PBE0-D3(BJ) run on gas-phase reaction Ti(OMe)4(NH2Me) → Ti(OMe)4 + MeNH2 finished: Ti-N bond length to the leaving ligand in the reactant = 2.287 angstrom, summed Wiberg-Mayer bond order to the departing ligand = 0.28, relaxed bond force constant k_relaxed for the bond that dissociates = 80 N/m, Σq_Bader over the atoms of the leaving ligand, reactant state = 0.09 e, electronic dissociation energy with fragments kept at their geometries in the reactant = 101 kJ/mol
PBE0-D3(BJ) run on gas-phase reaction Ti(OMe)4(NMe3) → Ti(OMe)4 + NMe3 finished: Ti-N bond length to the leaving ligand in the reactant = 2.377 angstrom, summed Wiberg-Mayer bond order to the departing ligand = 0.21, relaxed bond force constant k_relaxed for the bond that dissociates = 61 N/m, Σq_Bader over the atoms of the leaving ligand, reactant state = 0.07 e, electronic dissociation energy with fragments kept at their geometries in the reactant = 103 kJ/mol
PBE0-D3(BJ) run on gas-phase reaction TiEt(NMe2)3 → TiEt(NMe2)2 + NMe2 finished: Ti-N bond length to the leaving ligand in the reactant = 1.891 angstrom, summed Wiberg-Mayer bond order to the departing ligand = 1.00, relaxed bond force constant k_relaxed for the bond that dissociates = 311 N/m, Σq_Bader over the atoms of the leaving ligand, reactant state = -0.51 e, electronic dissociation energy with fragments kept at their geometries in the reactant = 369 kJ/mol
PBE0-D3(BJ) run on gas-phase reaction TiF4(NH3) → TiF4 + NH3 finished: Ti-N bond length to the leaving ligand in the reactant = 2.300 angstrom, summed Wiberg-Mayer bond order to the departing ligand = 0.30, relaxed bond force constant k_relaxed for the bond that dissociates = 76 N/m, Σq_Bader over the atoms of the leaving ligand, reactant state = 0.10 e, electronic dissociation energy with fragments kept at their geometries in the reactant = 113 kJ/mol